{"formula": "CoAu2AgSn4", "sg": "P2/m", "case": "-0.5% [010] uniaxial strain", "xc": "MACE-MPA-0 (machine-learned potential)", "energy relative to the unstrained cell [meV/atom]": 0.095, "uniaxial stress, positive in tension [GPa]": -0.279}
{"formula": "CdGeP2 chalcopyrite", "case": "+0.75% [100] uniaxial strain", "xc": "r²SCAN", "energy relative to the unstrained cell [meV/atom]": 0.274, "uniaxial stress, positive in tension [GPa]": 0.562}
{"formula": "GeSnO4", "sg": "P2_1/c", "case": "biaxially strained by -0.8% in the (001) plane", "xc": "rigid-ion Morse (force field)", "energy relative to the unstrained cell [meV/atom]": 2.042, "mean in-plane stress, positive in tension [GPa]": -3.904}
{"formula": "BaSrHf2O6", "sg": "P4/mmm", "case": "-1% [010] uniaxial strain", "xc": "SevenNet-0 (machine-learned potential)", "energy relative to the unstrained cell [meV/atom]": 1.077, "uniaxial stress, positive in tension [GPa]": -2.373}
{"formula": "Sb3InSe2Te4", "case": "two-dimensional structure, -0.75% in-plane uniaxial strain perpendicular to the shortest lattice vector", "xc": "PBE", "energy relative to the unstrained cell [meV/atom]": 0.268, "uniaxial stress, positive in tension [N/m]": -0.360}
{"formula": "CdZnO2", "sg": "P-4m2", "case": "biaxially strained by -2.4% in the (001) plane", "xc": "PBEsol", "energy relative to the unstrained cell [meV/atom]": 3.691, "mean in-plane stress, positive in tension [GPa]": -1.796}
{"formula": "GeSiO4", "sg": "P2_1/c", "case": "+1% [100] uniaxial strain", "xc": "rigid-ion Morse (force field)", "energy relative to the unstrained cell [meV/atom]": 1.052, "uniaxial stress, positive in tension [GPa]": 3.564}
{"formula": "Sn3Se2Te", "sg": "I4/mmm", "case": "-1% biaxial strain in the (100) plane", "xc": "PBEsol", "energy relative to the unstrained cell [meV/atom]": 1.553, "mean in-plane stress, positive in tension [GPa]": -0.823}